Simulation summary

Q: What does r2SCAN+U give for La3PuO7 (Cmcm)?
A: The energy of formation is -3.6 eV per atom.

Task: estimate the r²SCAN result for Mg7In2Ga (P3m1).
Answer: energy of formation -0.1 eV per atom

Task: estimate the r²SCAN result for BaPd₃Si₂ (P6/mmm, No. 191).
Answer: energy of formation -0.7 eV per atom

Q: What does r2SCAN+rVV10 give for Hg₂As₃Cl (C2/c, No. 15)?
A: The energy of formation is -0.3 eV per atom.

Task: estimate the r2SCAN+rVV10 result for Na₂Tl₂Se₃ (C2/m, No. 12).
Answer: energy of formation -0.7 eV per atom

Q: What does r²SCAN give for NiPd (Pmma, No. 51)?
A: The energy of formation is 0.0 eV per atom.

Task: estimate the r²SCAN result for Mg2Pt3Cu2 (Cmmm).
Answer: energy of formation -0.5 eV per atom

Q: What does r²SCAN give for Bi₇Ru₃O₁₈ (Cm, No. 8)?
A: The energy of formation is -1.2 eV per atom.

Q: What does r²SCAN give for Sc₂PdB₆ (Pbam, No. 55)?
A: The energy of formation is -0.6 eV per atom.

Q: What does r²SCAN give for BaBe₈As₆ (R3̄, No. 148)?
A: The energy of formation is -0.3 eV per atom.

Task: estimate the r²SCAN result for Na₂TiF₆ (sodium hexafluorotitanate) (P321, No. 150).
Answer: energy of formation -3.5 eV per atom

Task: estimate the r2SCAN+rVV10 result for C₂₀H₁₂Br₅I (P1̄, No. 2).
Answer: energy of formation 0.1 eV per atom